Simulation summary

Calculations on aqueous [CoCl6]³⁻ (octahedral, singlet) with B3LYP-D4/C-PCM with no outer waters (remark: a closed shell was kept, though an open one is lower) yield a Co-Cl distance of 2.336 Å.